Calculated properties

[DFT-HSE06] hexagonal SnS₂ (#186): theoretical layer band gap = 2.46 eV
[DFT-r2SCAN] orthorhombic Ca₂Pt₂Ag(101) surface (#71), Ag-terminated, with Ca beneath: work function = 3.57 eV
[r2SCAN+U] BaCo(PO4)2 (C2/m), neutral P vacancy, P-rich: formation energy = 8.86 eV
[DFT-HSE06] monoclinic SnSe₅(100) surface (#12), terminated by 2 Se, with SnSe beneath, from the bulk band edges: electron affinity = 5.26 eV
[DFT-r2SCAN] ZnSi0.5Ge0.5N2 (Pna21), random alloy: volume = 10.8 Å³ per atom
[DFT-HSE06] monoclinic CaMgGe₂O₆(010) surface (#15), MgO₂-terminated, with CaO₂ beneath, from the bulk band edges: ionization energy = 7.50 eV
[DFT-HSE06] monoclinic K₃GdAs₂S₈(010) surface (#15), terminated by a half-occupied layer of K, with KS₂ beneath, from the bulk band edges: electron affinity = 2.45 eV
[DFT-HSE06] α-GaN, N self-interstitial next to a H interstitial: binding energy (positive if they attract) (Fermi level at the valence band's top) = -0.48 eV, binding energy (positive if they attract) (Fermi level at mid-gap) = 1.40 eV, binding energy (positive if they attract) (Fermi level at the conduction band's bottom) = 1.94 eV, binding energy (positive if they attract) (between neutral defects) = 3.27 eV
[DFT-HSE06] glaserite-type Cs₃NaMo₂O₈(112̄0) surface, terminated by 2 O, with Cs₃NaMo₂O₄ beneath, from the bulk band edges: ionization energy = 7.71 eV
[r2SCAN with HSE06 band edges] brannerite-type MgV2O6 (C2/m), Cr on Mg's site (remark: further charges may be stable): zero phonon line (electron capture at charge +4) = 2.97 eV, relaxation energy (electron capture at charge +4) = 0.82 eV, mean phonon energy (electron capture at charge +4) = 46 meV, lower bound on the Huang Rhys factor (electron capture at charge +4) = 17.7, classical barrier to nonradiative capture (electron capture at charge +4) = 1.41 eV, emission peak if radiative (electron capture at charge +4) = 2.15 eV
[r2SCAN+rVV10] NpBr4 (C2/m): formation energy = -1.59 eV per atom; vs experiment: formation enthalpy -771.2 kJ/mol, or -1.5986 eV/atom (single crystal, 298 K)
[DFT-r2SCAN] (Sr₀.₇₅Ca₀.₂₅)₂CuO₃ (#71), random mixed crystal: formation energy = -2.33 eV per atom
[r2SCAN with HSE06 band edges] orthorhombic Y₄N₂S₃ (#58), N-site vacancy (remark: further charges may be stable): emission width at 300 K (hole capture at charge +2) = 0.48 eV
[DFT-r2SCAN] orthorhombic LiCa₂InGe₂(100) surface (#62), LiCa-terminated, with CaIn beneath, from the bulk band edges: electron affinity = 1.99 eV
[r2SCAN with HSE06 band edges] 6H-Ba₄Ta₂O₉ (#176), Cl substitutional on O, Wyckoff position 12i (0.11, 0.36, 0.61) (remark: further charges may be stable): zero phonon line (hole capture at charge 0) = 4.31 eV, relaxation energy (hole capture at charge 0) = 1.17 eV, mean phonon energy (hole capture at charge 0) = 53 meV, classical barrier to nonradiative capture (hole capture at charge 0) = 2.12 eV, emission peak if radiative (hole capture at charge 0) = 3.14 eV, emission width at 300 K (hole capture at charge 0) = 0.67 eV
[r2SCAN+rVV10] orthorhombic Ba₅P₄ (#64): energy above hull = 0.0 meV/atom, cohesive energy = 4.10 eV/atom, density = 4.63 g/cm³